First-principles data

Q: What does DFT (r2SCAN) give for CdS (F-43m) (in shear on (111) along [11-2], other stresses relaxed)?
A: The elastic strain energy per atom at a shear strain of 1.4% is 0.2 meV per atom, the elastic strain energy per atom at a shear strain of 3.5% is 1.1 meV per atom, the elastic strain energy per atom at a shear strain of 7% is 4.2 meV per atom, the elastic strain energy per atom at a shear strain of 10.5% is 8.9 meV per atom, the elastic strain energy per atom at a shear strain of 14% is 15.1 meV per atom and the elastic strain energy per atom at a shear strain of 17.5% is 22.5 meV per atom.

Task: estimate the DFT (r2SCAN) result for ZrO2 (Pca21) (polar orthorhombic structure, axes b < c < a, in shear on (001) along [010], other stresses relaxed).
Answer: elastic strain energy per atom at a shear strain of 9.6% 27.1 meV per atom

Task: estimate the DFT (r2SCAN) result for O2Ru (P42/mnm, tetragonal) (rutile type, shear system (001)[010], other stress components held at zero).
Answer: elastic strain energy per atom at a shear strain of 35.9% 513.9 meV per atom, elastic strain energy per atom at a shear strain of 36.8% 544.1 meV per atom and elastic strain energy per atom at a shear strain of 38.5% 508.8 meV per atom

Q: What does DFT (r2SCAN) give for NiSi2 (Fm-3m, cubic) (cubic fluorite phase, [110] tensile loading, zero lateral and shear stresses) (remark: past the first instability in r2SCAN)?
A: The deformation energy ΔE at 17.5% strain in tension is 149.7 meV per atom, the deformation energy ΔE at 20% strain in tension is 190.3 meV per atom, the deformation energy ΔE at 22.5% strain in tension is 232.7 meV per atom, the deformation energy ΔE at 25% strain in tension is 275.1 meV per atom and the deformation energy ΔE at 27.5% strain in tension is 312.8 meV per atom.

Task: estimate the DFT (r2SCAN) result for Ru (P63/mmc) (in shear on (10-11) along [-12-10], other stresses relaxed) (remark: past the first instability in r2SCAN).
Answer: elastic strain energy per atom at a shear strain of 14% 152.2 meV per atom, elastic strain energy per atom at a shear strain of 17.5% 225.2 meV per atom, elastic strain energy per atom at a shear strain of 18.8% 254.2 meV per atom, elastic strain energy per atom at a shear strain of 21% 301.3 meV per atom and elastic strain energy per atom at a shear strain of 24.5% 349.3 meV per atom

Task: estimate the DFT (r2SCAN) result for CuZn (Pm-3m, cubic) (under uniaxial tension along [100], all other stress components relaxed).
Answer: deformation energy ΔE at 7.5% strain in tension 3.1 meV per atom

Task: estimate the DFT (r2SCAN) result for AlCo (Pm-3m, cubic) (equitriaxial tensile stress state) (remark: run without spin, though a magnetic state lies lower at the highest stress).
Answer: stored elastic energy at 12% mean normal strain 624.4 meV per atom, stored elastic energy at 14% mean normal strain 802.0 meV per atom, stored elastic energy at 16% mean normal strain 989.3 meV per atom, stored elastic energy at 18% mean normal strain 1183.0 meV per atom and stored elastic energy at 20% mean normal strain 1381.0 meV per atom